Calculated properties

PET-OMat-S (machine-learned potential) gives FeTeSe (Pmn21) (+1.5% uniaxial strain along [010]) a lowest ω_opt(Γ) (< 0 if imaginary) of 112.7 cm-1.
PBE+D3(BJ) predicts that monoclinic Ag2GaAlO4 (C2/m, monoclinic) has a theoretical band gap of 0.34 eV.
MACE-MPA-0 (machine-learned potential) predicts that trigonal Hf5MoCN5 (P3m1, trigonal) (under an applied pressure of 8 GPa) has a V/N of 11.3 A^3/atom.
PET-OMat-S (machine-learned potential) predicts that tetragonal cobalt(II) fluoride (P42/mnm, tetragonal) (-3.6% biaxial strain parallel to (001), zero out-of-plane strain) has an E(ε) − E(0) of 22.07 meV/atom and a ⟨σ_∥⟩ (tension positive) of -8.836 GPa.
GGA-PBEsol gives HfPtSi (Pnma) a distance from Pt to its farthest first-shell neighbor of 3.076 Å.
PBE+D3 gives Zn2SSe (R3m) an elastic modulus C33 of 114.9 GPa, an elastic modulus C44 of 18.52 GPa, an isotropic Poisson ratio (VRH) of 0.340, a longitudinal sound velocity v_l (polycrystalline) of 4.628 km/s, a transverse wave speed c_T in a polycrystalline solid of 2.279 km/s and an elastic-constant Debye temperature T_D of 274.0 K.
r²SCAN gives rutile ZnF2 (P42/mnm) (-1.5% uniaxial strain along [001]) (remark: doubtful) an orientationally averaged effective hole mass (harmonic average) of 1.707 m_e.
GGA-PBE gives tetragonal TiNbN2 (I41/amd, tetragonal) a V/N of 10.2 A^3/atom.
PET-OMat-S (machine-learned potential) gives a freestanding sheet of phosphorus a lowest ω_opt(Γ) (< 0 if imaginary) of 434.3 cm-1.
GFN1-xTB (tight binding) predicts that hexagonal close-packed palladium has a lowest ω_opt(Γ) (< 0 if imaginary) of 61.93 cm-1.
GGA-PBEsol predicts that tetragonal BST50 (P4mm, tetragonal) (+3% biaxial strain parallel to (001), zero out-of-plane strain) has an average nearest-neighbor distance ⟨d_NN⟩ of 2.103 Å, a minimum first-shell coordination distance d_min of Sr of 2.723 Å and a distance from Sr to its farthest first-shell neighbor of 2.863 Å.
WC gives trigonal Li2RhScO4 (P-3m1, trigonal) a theoretical minimum direct band gap of 1.340 eV.
GGA-PBE gives orthorhombic Te2MoO9 (Cmmm, orthorhombic) a lattice parameter a of 7.319 Å, a cell length b of 12.83 Å, a c of 3.823 Å, a D_calc of 4.581 g/cm^3 and an average nearest-neighbor distance ⟨d_NN⟩ of 1.915 Å.
rSCAN gives tetragonal Ti4CN (I-4m2, tetragonal) (-1% isotropic strain within the (001) plane) a density of electronic states g(E) within roughly 0.2 eV on either side of the Fermi level of 0.462 states/eV per atom, an E(ε) − E(0) of 3.940 meV/atom and a ⟨σ_∥⟩ (tension positive) of -4.944 GPa.
GGA-PBEsol predicts that orthorhombic MnInAl (Fmmm, orthorhombic) (-2.4% isotropic strain within the (010) plane) has a V/N of 17.0 A^3/atom.
rSCAN gives tetragonal Mn6SiSnC2 (P4/mmm, tetragonal) (with the lattice vectors of Mn6GaSnC2) a density of electronic states g(E) within roughly 0.2 eV on either side of the Fermi level of 0.719 states/eV per atom, a spin polarization P close to the Fermi level of -35.27 % and a maximum local spin moment of 2.719 μ_B.
r²SCAN predicts that monoclinic Hf3Si3N8 (C2, monoclinic) (under an applied pressure of 5 GPa) has a lattice parameter a of 9.176 Å, a cell length b of 7.294 Å, a c of 6.548 Å, a D_calc of 7.678 g/cm^3, an average nearest-neighbor distance ⟨d_NN⟩ of 1.785 Å and a minimum first-shell coordination distance d_min of N of 1.688 Å.
MACE-MPA-0 (machine-learned potential) gives trigonal CSiO4 (P-3m1, trigonal) a formation energy of -1.52 eV/atom.
r²SCAN gives rhombohedral InBN2 (R3m, rhombohedral) (under an applied pressure of 10 GPa) an orientationally averaged effective hole mass (harmonic average) of 0.423 m_e.
GGA-PBE predicts that tetragonal Ba3HfTi2O9 (P4mm, tetragonal) (uniaxial strain ∥ [001]: -1%) has an avg. transverse strain ε_T of 0.250 %.
GGA-PBE gives GeZrO3 (Amm2) (on the lattice of GeSnO3) a theoretical band gap of 2.48 eV.
SevenNet-l3i5 (machine-learned potential) predicts that monoclinic HfNb2C3 (C2/m, monoclinic) has a Hill shear modulus of 165.9 GPa and a Young's modulus (Voigt–Reuss–Hill average) of 414.6 GPa.
GGA-PBE predicts that Y2GeSiO7 (Cm) has a V/N of 13.9 A^3/atom.
PET-OMat-S (machine-learned potential) gives cubic BeTi (Pm-3m, cubic) (remark: without LO-TO splitting) an ω_max(Γ) of 474 cm-1.
As measured, CuInSe2 (I-42d) at ambient pressure has a band gap of 1.01 eV. HSEsol predicts that CuAu-ordered copper indium diselenide (under an applied pressure of 1.5 GPa) has a theoretical band gap of 0.65 eV.
PBE+D3(BJ) gives monoclinic BiSbSeTe2 (P21/m, monoclinic) a V/N of 31.0 A^3/atom.
PET-OMat-S (machine-learned potential) gives cubic titanium disilicide (Fm-3m, cubic) (remark: doubtful: the cell is unstable against strain in DFT) an elastic modulus C11 of 35.16 GPa, an elastic modulus C12 of 128.4 GPa and an elastic modulus C44 of 3.71 GPa.
GGA-PBE predicts that rhombohedral CrVO3 (R32, rhombohedral) (-2% isotropic strain within the (0001) plane) has a lattice parameter a of 4.825 Å, a c of 14.38 Å, a D_calc of 5.188 g/cm^3, an average nearest-neighbor distance ⟨d_NN⟩ of 1.956 Å, a minimum first-shell coordination distance d_min of O of 1.954 Å and a distance from O to its farthest first-shell neighbor of 2.040 Å.
WC predicts that monoclinic SnIn (C2/m, monoclinic) (with the lattice vectors of AgIn) has a density of electronic states g(E) within roughly 0.2 eV on either side of the Fermi level of 0.450 states/eV per atom.
PET-OMat-S (machine-learned potential) predicts that orthorhombic Si3C2Ge (Pmm2, orthorhombic) (+0.8% isotropic strain within the (010) plane) has an E(ε) − E(0) of 0.846 meV/atom and a ⟨σ_∥⟩ (tension positive) of 1.849 GPa.
GGA-PBE predicts that tetragonal DyMn4P2 (P42/mnm, tetragonal) has a formation energy of -0.70 eV/atom.
When Sn (I41/amd) is measured, the Young's modulus is 49.9 GPa (cast). When Sn (β (tetragonal), I41/amd) is measured, the shear modulus is 20.6 GPa. AM05 predicts that cubic tin (Fm-3m, cubic) has a density of electronic states g(E) within roughly 0.2 eV on either side of the Fermi level of 0.526 states/eV per atom, a mean Fermi speed of 15.30 10⁵ m/s, a Hill shear modulus of 6.42 GPa, a Young's modulus (Voigt–Reuss–Hill average) of 18.55 GPa, an elastic modulus C11 of 56.35 GPa and an elastic modulus C12 of 55.38 GPa.